Calculated properties

Q: What does DFT-PBEsol give for Sr4MgSe5 (R-3m)?
A: The static k value is 13.1.

Task: estimate the DFT-PBEsol result for Cd2HfSnO6 (#146).
Answer: static k value 21.3

Task: estimate the DFT-PBEsol result for SrCa5P3At3 (#8).
Answer: static k value 12.9

Task: estimate the DFT-PBEsol result for RbNaZnS2 (#15) (+5.4% shear, axes [010] and [100]).
Answer: static k value 10.5

Task: estimate the DFT-r2SCAN result for CsIO3 (#160).
Answer: static k value 6.4

Task: estimate the DFT-PBEsol result for Be3HgTe4 (P-43m) (+1.5% biaxial strain in the (110) plane) (remark: doubtful).
Answer: static k value 11.7

Q: What does DFT-r2SCAN give for Ge4S2SeTe (#8) (remark: doubtful: it relaxed to a cell whose proportions differ from the given one's by over 8%)?
A: The static k value is 36.7.

Task: estimate the DFT-PBEsol result for ScAl4As5 (#82).
Answer: static k value 12.3

Task: estimate the DFT-r2SCAN result for Ba2YAuO6 (#225).
Answer: static k value 18.6

Task: estimate the DFT-PBEsol result for wurtzite ZnTe (P63mc) (+2.4% biaxial strain in the (10-10) plane) (remark: doubtful).
Answer: static k value 11.6
Experiment gives unstrained ZnTe (zincblende, F-43m) a static permittivity of 10.4.

Q: What does DFT-r2SCAN give for BaZrO3 (I4/mcm) (-3% biaxial strain in the (001) plane)?
A: The static k value is 45.4.
Experiment gives unstrained BaZrO3 (cubic perovskite, Pm-3m) a static permittivity of 43.

Q: What does DFT-PBEsol give for MgTiRhIn (#216) (remark: doubtful)?
A: The static k value is 42.6.

Q: What does DFT-r2SCAN give for LaAgO2 (#194)?
A: The static k value is 11.5.

Q: What does DFT-PBEsol give for SrPbCl4 (P4/mmm)?
A: The static k value is 17.5.

Q: What does DFT-PBEsol give for Sr2CaSnTe3Se (Pm)?
A: The static k value is 19.1.

Q: What does DFT-PBEsol give for BeGePAs (I212121) (remark: doubtful)?
A: The static k value is 13.0.

Task: estimate the DFT-PBEsol result for Sr2TlInBr5Cl (P1).
Answer: static k value 10.4

Task: estimate the DFT-r2SCAN result for TaNbCo2Si2 (#115) ((001) plane strained biaxially by +0.75%).
Answer: static k value 29.9

Task: estimate the DFT-r2SCAN result for SbNO (Cc).
Answer: static k value 7.3

Task: estimate the DFT-r2SCAN result for KO2Cl (#15).
Answer: static k value 4.5

Task: estimate the DFT-PBEsol result for K3CuC4N4 (#161).
Answer: static k value 6.1

Q: What does DFT-PBEsol give for Rb2MgGeTe4 (I-42m) (+1.6% biaxial strain in the (100) plane) (remark: doubtful)?
A: The static k value is 10.0.

Q: What does DFT-PBEsol give for pyrite-type SiN2 ((001) plane strained biaxially by +2.4%)?
A: The static k value is 12.1.

Task: estimate the r²SCAN+D3(BJ)-ATM result for CdMgS2 (#31) (uniaxial strain ε = -1.2% along [001]).
Answer: static k value 7.4